DFT results

compound; case; theory; remark; activation barrier from the separately adsorbed reactants [eV]
the reaction Ru(acac)2* + H* → Ru(acac)* + Hacac* on Ru(10-11); Hacac: acetylacetone (enol), acac: acetylacetonate; RPBE//rev-vdW-DF2; only an estimate, as no saddle converged; 1.65
cyclo[CH(O)CHCHCHCHCH]_ad + O_ad → cyclo[CCHCH(O)CHCHCH]_ad + OH_ad on the (321) surface of Mo; -; rev-vdW-DF2; this method missed its lab check; 1.50